Calculated properties

crystal & space group & system & method & remark & result \\
\hline
alpha-cristobalite SiO2 (101) surface, single silanol coverage 4.9 /nm² & - & reaction O-H* + Mo(NtBu)2(NMe2)2 → O-Mo(NtBu)(NHtBu)(NMe2)2* (addition across a double bond), 1.63 nm² slab cell & r²SCAN+rVV10 & not checked against measurements & activation barrier (from the adsorbed state) 0.38 eV; transition-state energy (relative to the separated reactants) -0.82 eV; reverse barrier 0.57 eV; overall barrier (largest rise from any state to a later one) 0.38 eV \\
Si28B6P4O75 glass (a borophosphosilicate with Si, B and P in the atomic proportions 14:3:2) & - & reaction B-O + HF → B-F + H-O of one molecule with one B-O bond, at a representative 1.35 Å B–O bond, attacked B coordinated by 3 O, leaving O by 1 B and 1 Si, B–O–Si angle 142° & r²SCAN+rVV10 & not checked against measurements; the glass is a bond-switching model & energy of the molecule beside the bond before it reacts (relative to the free gas and the empty glass) -0.46 eV \\
CH3C(CH2)CH3 adsorbed on the N/Ti-terminated TiN(100) surface & - & - & detailed balance with unit sticking on rev-vdW-DF2 & this method missed its lab check on binding energies & log10 of the desorption rate constant in s⁻¹ (200 °C) 10.1; log10 of the desorption rate constant in s⁻¹ (300 °C) 11.1; log10 of the desorption rate constant in s⁻¹ (400 °C) 11.8 \\
Ru Σ7 (0001) twist GB (hcp) with B & - & one solute per 1.33 nm² of boundary area & PBEsol & the same calculation in r2SCAN missed its lab check & segregation energy from an interstitial site in bulk Ru (negative if bound) (most stable site) -1.35 eV \\
cubic zinc(II) selenide & F-43m & hexagonal stacking band of 4 layers on (111), both interfaces combined & r2SCAN & not checked against measurements & fault energy 38.4 mJ/m²; fault energy before relaxation 39.4 mJ/m² \\
wurtzite GaN & P63mc & interstitial Ti, net spin 0 μB at charge +4 and 1 μB at charge +3 & HSE06 + one-dimensional multiphonon theory & an unsure charge correction; the repulsion is overstated; such values missed their lab check badly, and real capture can be far faster & direct multiphonon capture cross-section at 300 K (hole capture at charge +3) 3.5e-22 cm²; direct multiphonon capture cross-section at 150 K (hole capture at charge +3) 6.8e-24 cm²; direct multiphonon capture cross-section at 450 K (hole capture at charge +3) 2.1e-21 cm²; direct multiphonon capture coefficient at 300 K (hole capture at charge +3) 3.5e-15 cm³/s; activation energy of the capture cross-section near 300 K (hole capture at charge +3) 0.12 eV \\
CHC(ads) → C2(ads) + H(ads) on Si-terminated CoSi2(111) & - & - & optB88-vdW//rev-vdW-DF2 & the same calculation in rev-vdW-DF2 missed its lab check & activation barrier from the adsorbed reactant 1.48 eV \\
amorphous HfO2 with 6.7 OH/nm² & - & (cyclopentadienyl)tris(dimethylamido)hafnium adsorbed on a full inhibitor layer of butanoic acid (bound by nPrCOOH + OH* → C4H7O2* + H2O; 5.0 per nm²), surface cell area 1.19 nm², p = 10 Pa & transition-state theory on ωB97M-V//r²SCAN+rVV10 & not checked against measurements; one patch of a glass that a learned potential made; with estimated vibrations & log10 of the equilibrium fractional coverage by the intact molecule, ignoring reactions (250 °C) -6.8 \\
Ruddlesden-Popper phase Sr2TiO4 with 1 La-for-Sr and 1 Na-for-Sr substitutions per 4 formula units & - & most stable of the configurations tested, unstressed, monoclinic Cm & r²SCAN+rVV10 & not checked against measurements & share of O in the valence band edge 0.97; share of Ti in the conduction band edge 0.95 \\
orthorhombic NaBa2O & Cmme & r2SCAN cell and atomic positions, with b > c > a & LAK & without dispersion, so weakly bound layers or chains may lie too far apart & product ρλ of resistivity and mean free path (constant mean free path, along a) 39.6 ×10⁻¹⁶ Ω m²; product ρλ of resistivity and mean free path (constant mean free path, along b) 33.2 ×10⁻¹⁶ Ω m²; product ρλ of resistivity and mean free path (constant mean free path, along c) 48.2 ×10⁻¹⁶ Ω m²; product ρλ of resistivity and mean free path (constant mean free path, from the conductivity's mean over directions) 39.4 ×10⁻¹⁶ Ω m² \\
CoO(acac) adsorbed on the Co(0001) surface & - & acac: acetylacetonate & rev-vdW-DF2 & - & net Bader charge on the adsorbate -0.85 e; work function change on adsorption (one adsorbate per 0.85 nm²) -1.30 eV; highest harmonic wavenumber of the adsorbate 3112 cm-1 \\
Si(100)-(2×1), with one H on each dimer atom & - & etch step (*Si)2(*SiH)Si(OH) + H2O(g) → (*Si)(*SiH)Si(OH)2 + *SiH (H2O breaking the Si-Si back bond), 1.18 nm² cell & r²SCAN+rVV10 & - & Si-O distance at the transition state (a bond that the reaction forms) 1.85 Å; Si-H distance at the transition state (a bond that the reaction forms) 2.02 Å; O-H distance at the transition state (a bond that the reaction breaks) 1.06 Å; Si-Si distance at the transition state (a bond that the reaction breaks) 3.10 Å; lower bound on the transition state's imaginary frequency 236 cm-1 \\